{"formula": "rhombohedral AlBaPdSr(11-20)", "sg": "R3m", "case": "t_film = 11.0 Å", "xc": "PET-OMat-S (machine-learned potential)", "surface energy σ [J/m2]": 0.42}
{"formula": "hexagonal AuHfIn(11-20)", "sg": "P-6m2", "case": "t_film = 7.0 Å", "xc": "PBEsol", "surface energy σ [J/m2]": 1.43}
{"formula": "tetragonal H2PdZr2(100)", "sg": "I4/mmm", "case": "t_film = 9.5 Å", "xc": "LDA", "remark": "doubtful: it includes the strain energy of another functional's geometry", "surface energy σ [J/m2]": 2.03}
{"formula": "rhombohedral Lu2Te3(11-20)", "sg": "R-3", "case": "t_film = 7.3 Å", "xc": "r2SCAN", "surface energy σ [J/m2]": 0.53}
{"formula": "tetragonal GaGeIr2La(100)", "sg": "P4/nmm", "case": "t_film = 10.5 Å", "xc": "PBEsol", "surface energy σ [J/m2]": 1.50}
{"formula": "monoclinic MnPd10(001)", "sg": "C2/m", "case": "t_film = 5.9 Å", "xc": "PET-OMat-S (machine-learned potential)", "surface energy σ [J/m2]": 1.60}
{"formula": "rhombohedral Co2Ni4Pd(11-20)", "sg": "R3m", "case": "t_film = 5.0 Å", "xc": "r2SCAN", "remark": "doubtful: it includes the strain energy of another functional's geometry", "surface energy σ [J/m2]": 2.15}
{"formula": "orthorhombic Pd5Rh(010)", "sg": "Cmmm", "case": "t_film = 11.6 Å", "xc": "WC", "remark": "doubtful: it includes the strain energy of another functional's geometry", "surface energy σ [J/m2]": 1.86}
{"formula": "monoclinic S2Y(010)", "sg": "C2/m", "case": "t_film = 4.3 Å", "xc": "HSE06", "surface energy σ [J/m2]": 0.59}
{"formula": "tetragonal GaMnNi2(100)", "sg": "I4/mmm", "case": "t_film = 7.5 Å", "xc": "PBEsol", "surface energy σ [J/m2]": 2.10}
{"formula": "V2Ru", "sg": "P-3m1", "case": "(11-20) surface, 8.4 Å film", "xc": "HSE06", "remark": "doubtful: it includes the strain energy of another functional's geometry", "surface energy σ [J/m2]": 3.21}
{"formula": "Mg5STe4", "sg": "I-4m2", "case": "(100) surface, 9.0 Å film", "xc": "mBEEF", "remark": "doubtful: it includes the strain energy of another functional's geometry", "surface energy σ [J/m2]": 0.38}